Computed values

- TaNb3CN3 (Pmm2, #25), on the lattice of Nb3VCN3: optB88-vdW density of states N(E) averaged over approximately E_F ± 0.2 eV 0.450 states/eV per atom